With r2SCAN, we obtain for an ordered alloy with Zn on 1 of 8 Al sites in AlN (P63mc) (wurtzite structure, neutral Al7ZnN8 cell of symmetry P3m1, in shear on (10-10) along [-12-10], other stresses relaxed) an elastic strain energy per atom at a shear strain of 1.4% of 0.6 meV per atom, an elastic strain energy per atom at a shear strain of 3.5% of 3.7 meV per atom, an elastic strain energy per atom at a shear strain of 7% of 15.1 meV per atom, an elastic strain energy per atom at a shear strain of 10.5% of 34.5 meV per atom, an elastic strain energy per atom at a shear strain of 14% of 61.5 meV per atom and an elastic strain energy per atom at a shear strain of 17.5% of 94.9 meV per atom.

Calculations on aq. H₂O₂ oxidation of Ge(SiH₃)(OH)₂-SiH₃ (Ge-Si bond, SiGe cluster model) (reactants plus 6 explicit H2O, etchant conc. 1 M, multistep oxidative route) with LC-ωPBE-D3(BJ)/SMD//B3LYP-D4 (remark: this method missed its lab check; ωB97M-V's barriers for Ge and SiGe are far above those from measured etch rates) yield an activation free energy at 25 °C (largest rise from the reactants or any earlier minimum) of 113.0 kJ mol⁻¹ and a per-bond log10 TST rate (rate in s⁻¹) for 1 M etchant at T = 25 °C of -7.0.

With ωB97X-D3(BJ), we obtain for the gas-phase reaction CH3CH2SH + Si(NH2)(OSiH3)3 → NH3 + Si(OSiH3)3(SCH2CH3) (second reactant: a molecular model of an amino group on oxide; surface modeled: silicon oxynitride) a length of the newly formed H–N bond in the first product of 1.01 Å, a Mayer bond order of the new H-N bond in the first product of 1.00, a length of the newly formed Si–S bond in the second product of 2.11 Å, a Si-S Mayer BO (bond formed, product 2) of 1.16 and a partial atomic charge (Hirshfeld) of the reaction-center Si in product 2 of 0.52 e.

With r2SCAN, we obtain for an O atom (bonded to 2 In, 1 Ga and 1 Zn; 2.80 Å from the defect) at an O vacancy holding one H (charge +1; as H on metal; the missing O was bonded to 3 In and 1 Ga; nearest metals Ga at 1.9 Å, In at 2.2 Å, In at 2.4 Å, In at 2.6 Å and Ga at 3.6 Å) in amorphous InGaZnO4 (remark: such values missed their lab check; a learned potential made the glass) an oxygen-17 quadrupolar coupling C_Q of 4.54 MHz and a quadrupolar asymmetry parameter ηQ of 0.55.

Calculations on a gain peak (mostly the antisymmetric C-H stretch of CH3 bonded to C) in the infrared difference spectrum (after less before, reacting groups only, field normal to the surface, 20 cm-1 line width) of the step Si-H* + Hf(NEtMe)4 → Si-Hf(NEtMe)3* + HNEtMe on H-terminated Si(100)-(2×1) (one H per dimer atom) (1.2 nm² supercell) with r2SCAN+rVV10 (remark: not checked against measurements; this method's intensities are noisy on Si and Ge, and weak ones by twofold or more; the product may have lower forms) yield a ΔIIR gained per cell (equal-height single line) of 24 km/mol.

Calculations on an O atom (bonded to 2 Ga and 1 Zn; to 1 In, 2 Ga and 1 Zn without the defect; 3.60 Å from the defect) at interstitial H (charge +1; as a hydroxyl; nearest metals Ga at 2.3 Å, Zn at 2.5 Å, In at 2.6 Å, In at 2.9 Å and Ga at 2.9 Å) in amorphous In-Ga-Zn-O (In:Ga:Zn = 1:3:6) with r2SCAN (remark: not checked against measurements; a learned potential made the glass; without the cell's charged background, about 0.2 eV higher per unit of positive charge; with the core hole its sign may differ) yield an initial-state O 1s binding energy relative to the average for oxygen in the defect-free film of -0.40 eV and an O 1s binding energy shift in the initial-state approximation, relative to the same atom without the defect of -0.30 eV.

With r2SCAN ΔSCF on r2SCAN+rVV10 geometries, we obtain for a Cl atom (bonded to Ta, and to Hf of the surface; Cl-Ta 2.53 Å, Cl-surface Hf 2.89 Å) of intact adsorbed TaCl5 on hydroxylated m-HfO₂(1̄11) with terminal and bridging OH coverages of 2.3 and 2.3 nm⁻² (0.76 nm⁻² coverage) (remark: not checked against measurements; a bond of the surface opens) a Cl 2p3/2 binding energy shift vs. Ta-bonded Cl in gaseous TaCl₅ (Cl–Ta bond length 2.32 Å) of -1.75 eV, an initial-state part of the Cl 2p3/2 shift (relative to Cl bonded to Ta in gaseous TaCl5, 2.32 Å from its heavy neighbour) of -0.69 eV and a final-state (screening) part of the Cl 2p3/2 shift (relative to Cl bonded to Ta in gaseous TaCl5, 2.32 Å from its heavy neighbour) of -1.06 eV.

Calculations on MoO2Cl2 adsorbed on a full inhibitor layer of thiophene (bound by thiophene → C4H4S*; 2.6 per nm²) on Mo(110) (clean surface) (1.54 nm² surface unit cell) with rev-vdW-DF2//r2SCAN+rVV10 (remark: not checked against measurements) yield a molecular adsorption energy (negative if bound) of -1.89 eV.

Calculations on the reaction B-O + HF → B-F + H-O of one molecule with one B-O bond in borosilicate glass (BSG) with 4 B atoms per 15 Si atoms (Si₃₀B₈O₇₂ cell) (one site chosen for a low-lying TS, bond length 1.37 Å, attacked B neighbors: 3 O, leaving O neighbors: 1 B + 1 Si, B–O–Si angle: 124°) with r2SCAN+rVV10 (remark: not checked against measurements; the glass is a bond-switching model) yield an initial-state energy (molecule next to the bond) referenced to the free gas and the bare glass of -0.59 eV.

With r2SCAN+rVV10//rev-vdW-DF2, we obtain for the reaction CH3C(CH3)N* → CH3C(CH2)N* + H* on Si-terminated CoSi2(111) (remark: the same calculation in rev-vdW-DF2 missed its lab check) an activation barrier relative to the adsorbed reactant of 1.44 eV.

With RPBE ΔSCF on r2SCAN+rVV10 geometries, we obtain for an F atom (bonded to Hf, and to Ru of the surface; one of 3 alike) of intact adsorbed HfF4 on bare Ru(0001) slab (0.99 nm⁻² coverage) (remark: its lab check passed, but had no case like this) a binding energy of the F 1s photoemission line (zero at the Fermi level, calibrated using one measured line) of 683.99 eV.

With ωB97M-V//r2SCAN+rVV10, we obtain for the reaction Sc* + 3 F* + 2 SiCl4(g) → Sc vacancy + ScFCl2(g) + 2 SiFCl3(g) at a top Sc atom (originally bonded to 6 F) on sixfold-coordinated site on ScF₃(100) (surface unit cell of 1.62 nm²) (remark: r2SCAN+rVV10 missed its lab check on which materials etch; includes a rearrangement of the surface; the vacancy's form may be peculiar to r2SCAN+rVV10) an overall reaction energy, normalized per atom removed of 3.79 eV.

Calculations on a free pair of neutral beryllium and scandium atoms (lowest electronic state found, unrestricted calculation) with scalar-relativistic r2SCAN yield a net number of unpaired spins at a separation of 0.3 Å of 1, a net number of unpaired spins at a separation of 0.35 Å of 1, a net number of unpaired spins at a separation of 0.4 Å of 1, a net number of unpaired spins at a separation of 0.45 Å of 1, a net number of unpaired spins at a separation of 0.5 Å of 1 and a net number of unpaired spins at a separation of 0.6 Å of 1.

Calculations on OCH₃ adsorbed on silanol-terminated α-cristobalite SiO₂(101), 4.9 single (non-geminal) silanols per nm² (molecular adsorbate, areal density 0.61 nm⁻²) with rev-vdW-DF2//r2SCAN+rVV10 (remark: the same calculation in r2SCAN+rVV10 missed its lab check) yield an E_ads (negative for stable adsorption) of -0.57 eV.

Calculations on gaseous Rh(NH2)3 (name: triamidorhodium) with PBE0-D3(BJ)//ωB97X-D3(BJ) (remark: not checked against measurements) yield a vertical IP of 7.73 eV, an AIE of 7.75 eV, an adiabatic electron affinity (EA_a) of 0.53 eV and a vertical electron detachment energy of the anion of 1.51 eV.

With transition-state theory on optB88-vdW//r2SCAN+rVV10, we obtain for the reaction OH* + phenol → OPh* + H2O on amorphous Al2O3 with 7.2 OH per nm² (1.11 nm² cell, gas at 10 Pa) (remark: r2SCAN+rVV10 missed its lab check on sticking probabilities; one patch of a glass that a learned potential made; the slab has a lower form) a log10(k_rev/s⁻¹) at 250 °C of 11.2 and a lg of the reactive collision probability at the surface at 250 °C of -0.8.